Computed values

Al/Sc co-doped ZrO2 (3.12/3.12 cat.%, antipolar o-phase, Pbca) with 1.56% of its O sites vacant for charge balance (fully relaxed, single Zr30AlScO63 SQS) was studied in PBEsol (remark: not checked against measurements), where its shortest edge of the pseudocubic cell equals 5.015 Å, its middle edge of the pseudocubic cell equals 5.069 Å and its longest edge of the pseudocubic cell equals 5.230 Å.

Within r²SCAN, P42/nmc tetragonal ZrO2, In on 6.25% of cation sites, compensating O vacancies on 1.56% of O sites (0% biaxial strain relative to the polar phase's (111) plane, lowest-energy orientation for this phase, one Zr30In2O63 SQS cell) (remark: not checked against measurements) is found to have a shortest edge of the pseudocubic cell of 5.098 Å, a middle edge of the pseudocubic cell of 5.104 Å and a longest edge of the pseudocubic cell of 5.229 Å.